Calculated properties

## m-HfO2 (001) slab in vacuum (P21/c, 6 cation layers), 26 Å² surface cell, 1 × (one O swapped for 2 Cl) on each of the top and bottom faces
r2SCAN+rVV10 results
remark: not checked against measurements
mean effective coordination number CN_eff for cation plane 1 from the top surface and its counterpart from the bottom surface: 5.4
mean effective coordination number CN_eff for cation plane 2 from the top surface and its counterpart from the bottom surface: 7.0
mean effective coordination number CN_eff for cation plane 3 from the top surface and its counterpart from the bottom surface: 6.8

## low-density a-InGaZnO4 (ρ = 5.53 g/cm³), In atom (with a share of the trapped electrons; neighbours O at 2.17, 2.20, 2.25, 2.31 and 2.39 Å; nearest metal In at 3.14 Å; 1.89 Å from the defect) at an O vacancy (charge 0; the missing O was bonded to 2 In and 1 Zn; nearest metals In at 1.6 Å, In at 1.9 Å, Zn at 3.4 Å, Zn at 3.4 Å and Zn at 3.5 Å)
r²SCAN results
remark: such values missed their lab check, which had only other elements; a learned potential made the glass
indium-115 quadrupolar coupling C_Q: -121 MHz
quadrupole asymmetry parameter η: 0.69

## cubic aluminum [Fm-3m], (111) cleavage with C occupying interstitial sites on the fracture plane, C at the cleaved surface after relaxation, C areal density 3.63 nm⁻², i.e. 1 per 4 in-plane primitive cells, uncharged cell, interlayer spacing 2.30 Å at the cut
r²SCAN results
partial charge on carbon from Bader analysis: -2.90 e
shortest C-Al interatomic distance: 1.844 Å
height h_C above the highest host surface atom: -0.20 Å

## Ru(0001) (clean surface), tetrakis(ethylmethylamido)hafnium adsorbed on a full inhibitor layer of pyridine (bound by pyridine → pyridine*; 2.5 per nm²), less one molecule per cell,, 1.57 nm² slab cell, gas phase at 10 Pa
transition-state theory on r2SCAN+rVV10 results
remark: not checked against measurements; with estimated vibrations
log10 of the equilibrium fractional coverage of the molecular (non-dissociated) precursor state at 250 °C, ignoring its reactions: -3.9

## gaseous Ti(OMe)4(OH2), name: aquatetramethoxotitanium
binary-encounter-Bethe (BEB) theory on Hartree-Fock orbitals with an ωB97M-V threshold results
remark: not checked against measurements; Hartree-Fock's electronic state may differ from DFT's
peak electron-impact total ionization cross section (TICS): 22.3 Å²
position of the maximum in the electron ionisation cross-section: 88 eV

## bilayer of PtSSe (S-Pt-Se from the bottom) on H-MoTe2 midway between AbA BcA and AbA CaB stacking, anion positions in capital letters, lowest plane first, strained to remove the lattice mismatch
optB86b-vdW results
remark: not checked against measurements
electrostatic potential jump from the vacuum below to the vacuum above: 323.9 mV

## reaction IrF6* + Si* → IrF5* + SiF* on Ir(111) precovered with 7.8 Si per nm², surface cell area 1.03 nm²
RPBE//rev-vdW-DF2 results
remark: the surface itself rearranges; an adsorbed state may be short-lived; it may split as it lands; only an estimate, as no saddle converged; the top lies below the separated reactants or products
Ea relative to separately adsorbed reactants: -0.85 eV

## gas-phase reaction PH2(NiPr2) → PH3 + iPrN=CMe2
ωB97M-V//PBE0-D3(BJ) results
remark: not checked against measurements
heat of reaction at 298 K (ΔH, negative if exothermic): 49.3 kJ mol⁻¹
Gibbs energy change on reaction at 298 K and 1 bar: -2 kJ mol⁻¹
Gibbs energy change on reaction at 500 K and 1 bar: -37 kJ mol⁻¹
Gibbs energy change on reaction at 700 K and 1 bar: -72 kJ mol⁻¹